{"compound": "RaCuSi", "space_group": "P213", "system": "(110) surface", "method": "r²SCAN", "specific surface energy [J/m²]": 0.65}
{"compound": "CuZr3PS4", "space_group": "P2/m", "method": "r²SCAN", "heat of formation [eV/atom]": -1.49}
{"compound": "3C-SiC, doped with 10^17 cm⁻³ B, grown at 2000 °C with anion share 1", "method": "VASP (PBEsol)", "log₁₀(p/cm⁻³)": 16.91, "log₁₀(compensating charge density/cm⁻³)": 15.3, "chemical-potential supersaturation [eV]": -1.26}
{"compound": "noncovalent adduct CF3OH...S(CH3)F", "method": "B3LYP-D3(BJ)", "Δr(X–H) of the donor [pm]": 1.95}
{"compound": "MoSe2 doped to 10^20.7 cm⁻³ with niobium, grown at 1100 °C in 10^−4 bar of hydrogen with the anion chemical potential a fraction 0.75 of the way from the anion-poor to the anion-rich limit, and subsequently annealed at 675 °C", "method": "Our DFT code (r²SCAN)", "log₁₀(p/cm⁻³)": 20.70, "E_A − E_V [eV]": 0.0840, "base-10 logarithm of the equilibrium solubility in cm⁻³": 21.01, "chemical-potential supersaturation [eV]": -0.214}
{"compound": "CoGe", "space_group": "Pnma", "method": "r²SCAN", "calculated density [g/cm^3]": 8.37, "energy above the convex hull of competing phases [meV atom⁻¹]": -84, "cohesive energy [eV/atom]": 4.41, "measured": "CoGe (Ni3Sn4 type, C2/m): density = 8.24 g/cm³ (pycnometric)"}
{"compound": "MgZnSe2", "space_group": "P-4m2", "method": "r²SCAN+rVV10", "heat of formation [eV/atom]": -0.96}
{"compound": "Li2PdAu", "space_group": "Fm-3m", "method": "r²SCAN", "calculated density [g/cm^3]": 9.67, "energy above the convex hull of competing phases [meV atom⁻¹]": 13, "cohesive energy [eV/atom]": 3.15, "DOS at the Fermi level [per eV per atom]": 0.22}
{"compound": "MgPtSi", "space_group": "Pnma", "system": "(101) surface", "method": "r²SCAN", "specific surface energy [J/m²]": 1.15}
{"compound": "Be impurity in 400-nm-thick Ga20In16N36 with a doping concentration of 4 × 10¹⁷ cm⁻³", "method": "VASP (PBE+U)", "transition level referenced to the VBM [eV]": 0.8178, "log10 of the SRH recombination lifetime [s]": -9.67, "open circuit voltage (Voc) [V]": 1.25, "solar cell efficiency [%]": 4.90}
{"compound": "BiICl2", "space_group": "P-1", "method": "r²SCAN", "electronic dielectric permittivity ε_el (r2SCAN meta-GGA)": 4.55}
{"compound": "NaPdH", "space_group": "P4/mmm", "method": "r²SCAN", "calculated density [g/cm^3]": 5.80, "energy above the convex hull of competing phases [meV atom⁻¹]": 50, "cohesive energy [eV/atom]": 2.72, "DOS at the Fermi level [per eV per atom]": 0.13}